rhombohedral TiNbMo$_3$ in R3m, No. 160 by r²SCAN → phonon-limited basal-plane resistivity at 300 K 12.11 μΩ-cm, e-ph resistivity at 300 K (I ∥ c) 12.53 μΩ-cm, EPC constant λ 0.346, electron mean free path λ (300 K) 8.190 nm